crystal & symmetry & functional & result \\
\hline
Ni6GeB2 & #71 & DFT (r2SCAN) & average Ni Bader charge 0.05 e; average Ge Bader charge 0.15 e; average B Bader charge -0.23 e \\
CH4O2N2 & #19 & r2SCAN+rVV10 & average C Bader charge 2.17 e; average H Bader charge 0.52 e; average O Bader charge -1.29 e; average N Bader charge -0.84 e \\
AgIn2S4 & Fd-3m & DFT (r2SCAN) & average Ag Bader charge 0.54 e; average In Bader charge 1.43 e; average S Bader charge -0.85 e \\
MnN & P63/mmc & DFT (r2SCAN) & average Mn Bader charge 1.48 e; average N Bader charge -1.48 e \\